Computed values

With PBE0-D3(BJ)//ωB97X-D3(BJ), we obtain for the gas-phase dissociative ionization e⁻ + AlMe2(dmae) → AlMe(dmae) + CH3⁺ + 2 e⁻ (dmae: 2-dimethylaminoethoxo) (remark: not checked against measurements) a thermochemical threshold Eth(0 K) of 13.54 eV.
With CCSD(T)//ωB97X-D3(BJ), we obtain for the dissociative (e,2e) reaction of gas-phase MoF₆ leading to neutral MoF₅ and the F⁺ ion (remark: not checked against measurements; some of this molecule's thresholds have a large triples correction) a thermochemical threshold Eth(0 K) of 21.03 eV.
With CCSD(T)//ωB97X-D3(BJ), we obtain for gas-phase ion-pair production with cation rearrangement (e⁻ + C₂H₅ → CH₃CH⁺ + H⁻ + e⁻) (parent molecule: ethyl radical) (remark: not checked against measurements) a thermochemical threshold Eth(0 K) of 11.24 eV.
With PBE0-D3(BJ)//ωB97X-D3(BJ), we obtain for the gas-phase dissociative electron attachment e⁻ + TiCl(OMe)3 → TiCl(OMe)2⁻ + OCH3 (remark: not checked against measurements; a ground state's spin is unsure) a thermochemical threshold Eth(0 K) of 3.25 eV.
With CCSD(T)//ωB97X-D3(BJ), we obtain for the gas-phase dissociative electron attachment e⁻ + FeO → Fe + O⁻ (remark: not checked against measurements; some of this molecule's thresholds have a large triples correction) a thermochemical threshold Eth(0 K) of 2.67 eV.
With CCSD(T)//ωB97X-D3(BJ), we obtain for the gas-phase dissociative ionization e⁻ + Se(iPr) → Se + iPr⁺ + 2 e⁻ (remark: not checked against measurements) a thermochemical threshold Eth(0 K) of 9.94 eV.
With PBE0-D3(BJ)//ωB97X-D3(BJ), we obtain for the gas-phase dissociative ionization e⁻ + SnMe(NH2) → Sn(NH2) + CH3⁺ + 2 e⁻ (remark: not checked against measurements) a thermochemical threshold Eth(0 K) of 12.39 eV.
With r²SCAN-D4//ωB97X-D3(BJ), we obtain for the dissociative (e,2e) ionization of gas-phase CF₃SO₃H to CF₃⁺ and neutral SO₂(OH) (parent molecule: trifluoromethanesulfonic acid) (remark: not checked against measurements) a thermochemical threshold Eth(0 K) of 11.71 eV.
Calculations on the gas-phase dissociative electron attachment e⁻ + GeCl3(dmae) → GeCl3⁻ + dmae (dmae: 2-dimethylaminoethoxo) with ωB97M-V//ωB97X-D3(BJ) (remark: not checked against measurements) yield a thermochemical threshold Eth(0 K) of -0.11 eV.
Calculations on the gas-phase dissociative electron attachment e⁻ + Ni(CO)3(CNMe) → Ni(CO)2(CNMe)⁻ + CO (CNMe: methyl isocyanide) with B2GP-PLYP-D3(BJ)//ωB97X-D3(BJ) (remark: not checked against measurements) yield a thermochemical threshold Eth(0 K) of 1.14 eV.
With ωB97M-V//ωB97X-D3(BJ), we obtain for MnBr⁻ formation from gaseous MnBr(CO) by electron-induced dipolar dissociation with loss of CO⁺ (remark: not checked against measurements) a thermochemical threshold Eth(0 K) of 13.21 eV.
Calculations on the TaCl₂⁺ + NH₂ + 2e⁻ channel in electron ionization of gas-phase TaCl₂(NH₂) with B2GP-PLYP-D3(BJ)//ωB97X-D3(BJ) (remark: not checked against measurements; a ground state's spin is unsure) yield a thermochemical threshold Eth(0 K) of 12.19 eV.